Computed values

crystal & space group & theory & lowest zone-center optical phonon frequency (negative if imaginary) [cm-1] \\
\hline
orthorhombic HfNbVWO$_{8}$ & Pmmm & PET-OMat-S (machine-learned potential) & -412.5 \\